Simulation summary

With HSE06 on r2SCAN geometries, we obtain for an In atom (neighbours O at 2.04, 2.07, 2.15 and 2.16 Å; nearest metal Ga at 3.10 Å; 2.19 Å from the defect) at an O vacancy (charge +1; the missing O was bonded to 2 In and 1 Ga; nearest metals In at 2.0 Å, In at 2.2 Å, Ga at 2.8 Å, Zn at 3.8 Å and Zn at 4.0 Å) in amorphous InGaZnO4 of low density (5.53 g/cm³) (remark: not checked against measurements; a learned potential made the glass; this method's Ga and In couplings were 30 to 70% too small in two measured radicals; the isotropic part lacks core polarization; this form is never the stable one in HSE06) an a_iso(¹¹⁵In) of 696 MHz, a weakest principal hyperfine coupling to the indium-115 nucleus of 655 MHz, a ¹¹⁵In HFCC (intermediate-magnitude principal component) of 662 MHz and a principal value of A(¹¹⁵In) with the largest magnitude of 773 MHz.